{"compound": "a single W adatom on Pt(111) under 3% of biaxial compression", "method": "r2SCAN+rVV10", "remark": "not checked against measurements; the program warned about an electronic state", "hopping barrier along the easiest diffusion direction [eV]": 0.167, "activation energy for adatom exchange with a surface atom [eV]": 0.713}
{"compound": "isolated Nb atom on Ru(0001) precovered with 1 ML of fcc-site H", "method": "r2SCAN+rVV10", "remark": "this method missed its lab check on barriers; the adatom is metastable, as it's lower once it enters or rearranges the surface; it may sink or react before it hops", "hopping barrier along the easiest diffusion direction [eV]": 0.809}
{"compound": "lone Hf ad-atom on Rh(100)", "method": "PBEsol", "remark": "the same calculation in r2SCAN+rVV10 missed its lab check on barriers", "hopping barrier along the easiest diffusion direction [eV]": 1.013, "activation energy for adatom exchange with a surface atom [eV]": 1.567}
{"compound": "single gold adatom on the chlorine-terminated (111) surface of silicon (one chlorine atom per top-layer atom)", "method": "r2SCAN+rVV10", "remark": "this method missed its lab check on barriers; the adatom is metastable, as it's lower once it enters or rearranges the surface; may depend on the cell and k-mesh", "hopping barrier along the easiest diffusion direction [eV]": 0.177}